Simulation summary

Ta5W4 (space group P-3m1) / DFT (LDA) / density of states within about 0.2 eV of the Fermi energy: 0.777 states/eV per atom
Co2Ni3 (space group I4/mmm), on the lattice of Rh2Ni3 / vdW-DF-cx / density of states within about 0.2 eV of the Fermi energy: 1.375 states/eV per atom / spin polarization around the Fermi energy: -77.46 % / largest local magnetic moment (spin contribution): 1.744 μB